Simulation summary

r²SCAN+rVV10 gives monolayer SnSe in the SnS structure (-2% armchair strain, transverse lattice parameter fixed, optimized from a polar starting geometry) (remark: not checked against measurements) a 2D stress along the armchair axis (positive if tensile) of -0.41 N/m and a 2D stress along the zigzag axis (positive if tensile) of -0.42 N/m. PBEsol gives monolayer SnS in the SnS-type structure (+1% in-plane biaxial strain, relaxed starting from a polar phase) (remark: not checked against measurements) a 2D stress along the armchair axis (positive if tensile) of 0.44 N/m and a 2D stress along the zigzag axis (positive if tensile) of 0.63 N/m. r²SCAN gives an SnS-type monolayer of GeSe (at -2% strain along the armchair axis with the other axis held, relaxed from a polar start) (remark: not checked against measurements) a 2D stress along the armchair axis (positive if tensile) of -0.32 N/m and a 2D stress along the zigzag axis (positive if tensile) of -0.40 N/m. r²SCAN predicts that monolayer GeS in the SnS structure (+4% armchair strain, transverse lattice parameter fixed, optimized from a polar starting geometry) (remark: not checked against measurements) has a 2D stress along the armchair axis (positive if tensile) of 0.60 N/m and a 2D stress along the zigzag axis (positive if tensile) of 0.54 N/m. r²SCAN+rVV10 gives an SnS-type monolayer of SnTe (at +4% strain along the armchair axis with the other axis held, relaxed from a polar start) (remark: not checked against measurements) a 2D stress along the armchair axis (positive if tensile) of 0.67 N/m and a 2D stress along the zigzag axis (positive if tensile) of 0.62 N/m.